Task: estimate the r2SCAN result for the (20-1) surface plane of Ca3V2O8 [C2/m, #12].
Answer: surface energy σ 0.70 J/m2

Q: What does r2SCAN+U+rVV10 give for Ti3SnO8 [Cmmm]?
A: The G is 113 GPa and the elastic modulus (E) is 291 GPa.

Q: What does r2SCAN give for GaAl3N4 [Pm]?
A: The mean sound velocity (Debye average) is 6.23 km s⁻¹, the longitudinal sound velocity along the fastest direction is 9.93 km s⁻¹, the min. single-crystal sound speed (all directions) is 5.32 km s⁻¹, the Zac (polycrystalline) is 39.0 MRayl and the minimum lattice thermal conductivity at 300 K (Cahill model) is 1.59 W/(m K).

Q: What does r2SCAN give for Sc2FeRh5B2 [P4/mbm, #127]?
A: The total magnetic moment per atom is 0.48 μ_B/atom.
As measured, it has a saturation moment per atom of 0.33 μB (ordered Ti3Co5B2 type, maximum measured value).

Q: What does r2SCANh give for AgPbF6 [P-1, #2]?
A: The computed lowest direct bandgap is 2.28 eV, the mass density is 5.83 g/cm^3 and the decomposition energy ΔEd (compound minus competing phases) is -8 meV/atom.

Task: estimate the derived from r2SCAN and from AFQMC on cohesion (with the RPA's size correction) result for MgB4 [Pnma, #62].
Answer: cohesive energy per unit volume (AFQMC) 0.5907 eV/Å³

Q: What does r2SCAN give for KLi2As [Pmmn, #59]?
A: The mass density is 2.28 g/cm^3, the decomposition energy ΔEd (compound minus competing phases) is -11 meV/atom and the cohesive energy Ec is 2.44 eV/atom.

Task: estimate the HSE06 result for pyrochlore Y2V2O7.
Answer: Heyd–Scuseria–Ernzerhof (HSE06) bulk modulus B 216 GPa, elastic shear modulus μ at the HSE06 level 102 GPa and modulus of elasticity (HSE06) 264 GPa

Q: What does r2SCAN give for the (012) surface of Y2GaSn [P21/m]?
A: The surface energy σ is 1.01 J/m2.

Q: What does HSE06 give for Sr3B2S6 [C2/c, #15]?
A: The modulus of elasticity (HSE06) is 53 GPa, the G is 20.8 GPa, the Heyd–Scuseria–Ernzerhof (HSE06) bulk modulus B is 37 GPa and the Poisson ratio ν of the polycrystalline aggregate is 0.264.

Task: estimate the r2SCAN result for Sc2Pt6B [R-3m, #166].
Answer: average volume per atom 15.2 Å³ per atom

Q: What does r2SCAN give for the (0001) surface plane of Nb3Mn7FeIn [P3m1, #156]?
A: The surface energy σ is 1.70 J/m2.

Task: estimate the HSE06 result for beta-K2AgF4.
Answer: computed band gap Eg 2.39 eV

Q: What does r2SCAN give for CuRuO4 [Pnc2]?
A: The formation energy per atom is -0.85 eV/atom.

Task: estimate the HSE06 result for Ag2CdSnTe4 [I-4, #82].
Answer: computed lowest direct bandgap 0.77 eV

Q: What does r2SCAN+rVV10 give for CuAlGeS4 [I-4, #82]?
A: The bulk modulus is 56 GPa.